{"compound": "reaction Ru(PF3)4* → Ru(PF3)3* + PF3* on Ru/Si-terminated CsCl-type RuSi(110)", "method": "RPBE//rev-vdW-DF2", "remark": "the saddle has no imaginary mode on a rigid slab; the top lies below the separated reactants or products", "activation barrier relative to the adsorbed reactant [eV]": -0.01}